DFT results

MoZrTi2Se7Te (Pm) / DFT-HSE06 (remark: doubtful: it includes the strain energy of another functional's geometry) / ΔE_mix vs. Pm Ti2Zr2Se7Te and Pm Ti2Mo2Se7Te 42.47 meV atom⁻¹